- aqueous cleavage of the Si-O bond of Si(CH3)2-O in the ring Si(CH3)2O(SiH2O)2 (a cluster model of a low-k organosilicate) by HF with H3O⁺, 3 additional explicit water molecules, 1 M preassociated etchant, direct pathway without adduct formation: ωB97M-V/SMD//B3LYP-D4 (remark: this method missed its lab check; the change with temperature is unreliable) Gibbs energy barrier at 80 °C (largest rise from the reactants or any minimum reached first) 94.2 kJ/mol, log10 of the Eyring rate per bond in s⁻¹ (80 °C, 1 mol/L of preassociated etchant) -1.1
- Ir (Fm-3m), Pd randomly substituted for Ir, defect-to-lattice-site ratio 12.0:100: DFT-PBEsol root-mean-square displacement of the atoms from their lattice sites 0.02 Å, largest principal strain against the perfect crystal at equal volume (in any cell, uncertain by up to 2 points) 0.1 %
- InGaZnO4 (R3m) with Y on 6.25% of the Zn sites (7.7×10²⁰ cm⁻³), crystal with Ga and Zn in separate layers, periodic array of neutral dopants, at the undoped r2SCAN lattice, no spin-orbit coupling: DFT-r2SCAN (remark: the same calculation in HSE06 missed its lab check) calculated change in the band gap on doping (between the host-like band edges) 0.084 eV
- AlN (aluminum nitride), complex formed by a S-on-N substitution and a N vacancy (S_N–V_N), charge +1, spin 1/2, about C1 symmetry, nucleus: S with 4 Al at 2.21 to 2.27 Å, part of the defect, 2.27 Å from the atom with the most spin: DD-PBE0 on HSE06 geometries quadrupole coupling eQVzz/h of ³³S -3.61 MHz, net spin on the atom (in its Voronoi cell) 0.006 electrons
- the reaction CH2C* → CH2* + C* on Si/Ti-terminated Ti5Si3(0001): rev-vdW-DF2 (remark: the program warned about an electronic state) C-C distance in the transition state (breaking bond) 1.79 Å, magnitude of the transition state's imaginary frequency (rigid slab) 470 cm-1, zero-point correction to the forward barrier -0.07 eV
- hydroxylated α-Al2O3(0001), with 15.3 bridging OH per nm², reaction O-H* + (O)2GaEt* → (O)3Ga* + C2H6 (later ligand exchange; following O-H* + GaEt3 → O-GaEt2* + C2H6 and then O-H* + O-GaEt2* → (O)2GaEt* + C2H6; the grafted Ga is bonded to two O and one OH of the surface), 1.37 nm² cell: r2SCAN+rVV10 highest occupied level of the slab (after the step, with any gaseous product gone, relative to vacuum) -5.84 eV, lowest unoccupied level of the slab (after the step, with any gaseous product gone, relative to vacuum) -0.75 eV, change in the cell's outward dipole (after the step, with any gaseous product gone, from the surface before the step) -0.03 e Å
- MgAl₂O₄ in non-crystalline form, one H2 molecule, most stable location in one simulation box, center-to-nearest-atom distance in undisturbed glass: 2.34 Å, shortest contact: H···O 2.23 Å: PBE0-D3(BJ) on r2SCAN+rVV10 geometries (remark: not checked against measurements; a learned potential made the glass) solution energy (from the free gas, negative if bound) -0.12 eV
- amorphous In-Ga-Zn-O (In:Ga:Zn = 1:3:6), Ga atom (bonded to 4 O; 3.36 Å from the defect) at an O vacancy holding one H (charge +1; as H on metal; the missing O was bonded to 2 Ga and 1 Zn; nearest metals Ga at 1.8 Å, Ga at 1.8 Å, Zn at 2.6 Å, Zn at 3.2 Å and Ga at 3.4 Å): LAK on r2SCAN geometries (remark: such values missed their lab check; a learned potential made the glass) quadrupole coupling C_Q of ⁷¹Ga 10.0 MHz
- V_O–N complex near the a-Al₂O₃/1L-WSe₂ interface, 1.7 Å from interface 1 on the amorphous Al₂O₃ side: HSE06+D3(BJ) (remark: one site in one model; not checked against measurements) binding energy (positive if bound) relative to a free N atom (charge +1 before and after) 4.53 eV, binding energy (positive if bound) relative to a free N atom (charge 0 before and after) 4.77 eV, binding energy (positive if bound) relative to a free N atom (Fermi level at mid-gap of monolayer WSe2) 5.89 eV, binding energy (positive if bound) relative to a free N atom (Fermi level at the CBM of monolayer WSe2) 6.77 eV
- amorphous In-Ga-Zn oxide (In:Ga:Zn = 1:4:1), O atom (neighbours Ga at 1.82 Å (which has 4 O), In at 2.17 Å (6 O), Ga at 2.24 Å (5 O); 3.92 Å from the defect) at an O vacancy (charge +2; the missing O was bonded to 2 Ga and 1 Zn; nearest metals Ga at 2.2 Å, Zn at 2.5 Å, Ga at 2.9 Å, Ga at 3.0 Å and Ga at 3.2 Å): LAK on r2SCAN geometries (remark: such values missed their lab check; a learned potential made the glass; includes a lasting rearrangement of the glass) quadrupole coupling C_Q of ¹⁷O 4.35 MHz, field-gradient asymmetry η 0.28
- bare RuO2(110), ordered monolayer of the phosphonic acid C18H39O3P (R-PO(OH)2 → RPO3H* + H*, R = octadecyl, H* on a surface anion), 3.4 molecules per nm², 2 per cell: BEEF-vdW on rev-vdW-DF2 geometries (remark: this kind of calculation missed its lab check; r2SCAN+rVV10's magnetism here may be an artefact; such changes were mostly too negative; a proton has passed between the heads, so the equation gives their average form; without spin, though the layer may be magnetic) change in work function on coating -0.44 eV
- (0001)-oriented LaF₃ surface, ligand transfer F* + SiHCl3 → Cl* + SiHFCl2, which hands Cl to a top La atom (originally bonded to 9 F), 1.33 nm² supercell: RPBE//r2SCAN+rVV10 (remark: r2SCAN+rVV10 missed its lab check on barriers; a higher saddle may lie on the way; a more strongly bound state lies off this path; other bonds change too) overall barrier (largest rise from any state to a later one, desorption included) 0.52 eV
- gas-phase ion-pair formation e⁻ + Nb(O)HEt2 → NbHEt2⁺ + O⁻ + e⁻: CCSD(T)//ωB97X-D3(BJ) (remark: not checked against measurements; some of this molecule's thresholds have a large triples correction) thermochemical threshold energy at 0 K 12.86 eV
- germanium vacancy (V_Ge) in the vicinity of the Ge(001)-HfO₂ interface, site coordinated to 4 Ge in the Ge layer, 1.8 Å below its upper (001) interface with HfO₂ (interface 1): TASK (remark: one site in one model; one charge is only metastable; includes a wider rearrangement of the stack; not converged with the cell's size; the same calculation in HSE06 missed its lab check) transition level above valence band of Ge (+1/0) 1.81 eV, transition level above valence band of Ge (-2/-3) 1.55 eV, transition level above valence band of Ge (-2/-4) 1.37 eV, transition level above valence band of Ge (-3/-4) 1.18 eV
- bilayer of boron phosphide on WSSe (S-W-Se from the bottom) midway between AbA Ba and AbA Cb stacking, stacking listed bottom to top, anions in uppercase, layers strained to a common in-plane lattice constant: optB86b-vdW (remark: not checked against measurements) electrostatic potential step (vacuum above minus below) 821.0 mV
- diamond-cubic Ge (Fd-3m), Al on Ge's site next to interstitial Li, in its lowest form at each charge: DFT-r2SCAN lowest principal value of the elastic dipole (positive if it expands the crystal) (charge 0) 3.6 eV, middle principal value of the elastic dipole (positive if it expands the crystal) (charge 0) 3.6 eV, highest principal value of the elastic dipole (positive if it expands the crystal) (charge 0) 5.1 eV
- reaction acac* → CH3C(CH)O* + CH3CO* on Al-terminated NiAl(100), acac: acetylacetonate: r2SCAN+rVV10//rev-vdW-DF2 (remark: the same calculation in rev-vdW-DF2 missed its lab check; the barrier may be too low, as DFT didn't follow the whole path) activation barrier from the adsorbed reactant 0.32 eV
- β-Si₃N₄(0001) functionalized with NH₂ at 6.0/nm² and NH at 6.0/nm², band of the antisymmetric Si-N stretch of NH bonded to two Si (2 modes per cell) at the reacting site before the step N-H* + MoCl5 → N-MoCl4* + HCl, 1.5 nm² surface cell: r2SCAN+rVV10 mean length of the stretching bonds 1.709 Å, Cartesian force constant between the bond's two atoms (along the bond) 20.4 eV/Å²
- the reaction H2* + O* → OH* + H* on Al/Ru-terminated RuAl(110): r2SCAN+rVV10//rev-vdW-DF2 (remark: the same calculation in rev-vdW-DF2 missed its lab check; DFT didn't follow the whole path; the slab's lower magnetic state isn't used) activation barrier from the separately adsorbed reactants 1.59 eV
- MoCl₅* → MoCl₄* + Cl* on Mo(110) precovered with 10.7 Si/nm², supercell area of 1.12 nm²: RPBE//rev-vdW-DF2 (remark: an adsorbed state may be short-lived; it may split as it lands; no saddle, as the path falls straight to the products) energy of the proposed path's top above the adsorbed reactant 0.35 eV
- wurtzite GaN (P63mc), Pd on Ga's site, charge 0, spin 3/2, about C3v symmetry, nucleus: Ga with 4 N at 1.94 to 1.95 Å, 3.21 Å from the atom with the most spin, mean of 3 alike: r2SCAN on HSE06 geometries quadrupole coupling eQVzz/h of ⁶⁹Ga 3.98 MHz, net spin on the atom (in its Voronoi cell) 0.004 electrons
- gas-phase reaction Fe(Me-amd)3 + H2O → Fe(OH)(Me-amd)2 + HMe-amd, Me-amd: N,N'-dimethylacetamidinato: transition-state theory on PBE0-D3(BJ) (remark: not checked against measurements; the saddle lies below the separated products; a ground state's spin is unsure; the barrier from the reactants' complex may be much higher) log10 of the rate per molecule in s⁻¹ under 100 Pa of the co-reactant (200 °C) 1.7, log10 of the rate per molecule in s⁻¹ under 100 Pa of the co-reactant (300 °C) 1.7, log10 of the rate per molecule in s⁻¹ under 100 Pa of the co-reactant (400 °C) 1.8
- F-43m AlSb host with silicon incorporated at 1.56% of the antimony lattice positions (2.7×10²⁰ cm⁻³), neutral dopant repeated periodically, cell clamped at the dopant-free r2SCAN+rVV10 lattice, SO coupling ignored: LAK on r2SCAN geometries (remark: not checked against measurements) calculated band gap of the undoped host 1.645 eV
- SiF4 adsorbed on Si-terminated tetragonal WSi2(112) precovered with 14.5 Si per nm², 1.24 nm² cell: optB88-vdW//rev-vdW-DF2 (remark: the same calculation in rev-vdW-DF2 missed its lab check on clean surfaces; an adsorbed state may be short-lived; the search may have missed a lower arrangement of the layer) adsorption energy (negative if bound) -0.34 eV, change in adsorption energy from the clean surface (positive if weaker) -0.05 eV